[HSE] wurtzite aluminium nitride in P6_3mc, Ge_{Al}-Be_{Al}, charge +1, spin 1/2, about C1 symmetry, nucleus: Al with 4 N at 1.87 to 1.90 Å, 1.89 Å from the atom with the most spin: e²qQ/h of ²⁷Al = 5.10 MHz, EFG asymmetry parameter η = 0.30, integrated spin magnetization in the atom's Voronoi volume = -0.002 electrons, local s-channel spin population (PAW-sphere projection) = -0.003 electrons, net p-electron spin within the atom's projector augmented-wave sphere = -0.005 electrons, integrated d spin density inside the atomic PAW sphere = 0.004 electrons